We ran HSE on a vacancy of O next to interstitial H in monoclinic HfO2 [P21/c] (charge -2, spin 1/2, on the O site with 4 Hf at a mean 2.20 Å, about C1 symmetry, nucleus: Hf with 1 H at 2.05 Å and 6 O at 2.06 to 2.28 Å, 3.22 Å from the atom with the most spin) (remark: hardly checked against measurements for such a metal; the orbital term is left out, and may be large; the isotropic part lacks core polarization) and found that its isotropic ¹⁷⁷Hf hyperfine coupling a is 16.3 MHz and its axial ¹⁷⁷Hf hyperfine coupling b (A∥ = a + 2b) is 3.68 MHz.